Calculated properties

LaAu (110) surface (space group Pm-3m, cubic), 5.3 Å slab by RPBE (remark: doubtful: it includes the strain energy of another functional's geometry) -> surface energy 0.56 J/m2
ordered In0.5Al0.5N (11-20) surface (space group P3m1, trigonal), 8.3 Å slab by SevenNet-l3i5 (machine-learned potential) -> surface energy 1.20 J/m2
FeMoSi2 (space group P21), (001) surface, 14.0 Å film by PET-OMat-S (machine-learned potential) -> surface energy 2.37 J/m2
anatase-type zirconium(IV) oxide (001) surface, 13.3 Å slab by GGA-PBEsol -> surface energy 1.22 J/m2; vs observed: ZrO2 (monoclinic, P21/c): mean surface energy 1.9 J/m² (surface enthalpy, derived from experimental data)
niobium monophosphide (NbP) (space group I4_1md, tetragonal), (110) surface, 7.0 Å slab by GGA-PBE (remark: doubtful: it includes the strain energy of another functional's geometry) -> surface energy 2.22 J/m2
Ru2Cu3Al5 (110) surface (space group C2/m, monoclinic), 7.9 Å slab by r²SCAN (remark: doubtful: it includes the strain energy of another functional's geometry) -> surface energy 1.87 J/m2
cubic aluminium arsenide (110) surface, 8.1 Å slab by r²SCAN+rVV10 (remark: doubtful: it includes the strain energy of another functional's geometry) -> surface energy 0.96 J/m2
α-cristobalite silicon(IV) oxide (001) surface (space group P4_12_12, tetragonal), 10.6 Å slab by PBE+D3(BJ) (remark: doubtful: it includes the strain energy of another functional's geometry) -> surface energy 1.99 J/m2; vs observed: SiO2 (amorphous): mean surface energy 0.259 J/m² (296 K, surface enthalpy, dried precipitated silica gel, heat of solution calorimetry)